{"compound": "body-centered cubic K", "system": "+2% uniaxial deformation along [110], cell otherwise fixed", "lab value": "unstrained K (Im-3m): electron–phonon coupling constant = 0.13 (recommended thermodynamic lambda)", "method": "PBEsol", "electron-phonon coupling constant λ": 0.136, "electrons' mean free path at 300 K [nm]": 33.78}
{"compound": "cubic HfTa3C4", "space_group": "#221", "system": "lattice fixed to that of Ta3TiC4", "method": "PBEsol", "electron-phonon coupling constant λ": 0.592, "electrons' mean free path at 300 K [nm]": 6.738}